DFT results

compound, system, functional, remark, mixing energy relative to isostructural PtPdSe2S2 and PtPdSe2Te2 sheets [meV per atom]
PtPdSe2TeS, 2D sheet, GGA-PBEsol, doubtful: it includes the strain energy of another functional's geometry, 6.352